[VASP (PBEsol, Makov-Payne)] monovacancy (3-fold site) in HfO₂ of thickness 5 nm atop SiO₂ of thickness 3.5 nm: E_binding = 0.000 eV, memory window width = 4.18 V, log₁₀(retention time/s) = 8.47, log10 erase time (s) = -0.384